Calculated properties

| Formula | System | Functional | Remark | Zero-point correction to the adsorption energy before reaction [eV] |
|---|---|---|---|---|
| Si(100)-2×1 with the dangling bond of every dimer atom saturated by one Cl | etch step (*Si)2(*SiCl)SnCl + Cl2(g) → (*Si)2SnCl2 + *SiCl2 (Cl2 breaking the Sn-Si dimer bond; Sn in place of the reacting Si atom), A_cell = 1.18 nm² | r2SCAN+rVV10 | - | 0.01 |
| hydroxylated hexagonal La2O3(0001), with 10.0 OH per nm² | reaction O-H* + HfCp(NMe2)3 → O-Hf(C5H5)(NMe2)2* + HNMe2 (first ligand exchange), A_cell = 1.20 nm² | r2SCAN+rVV10 | includes a rearrangement of the surface | 0.06 |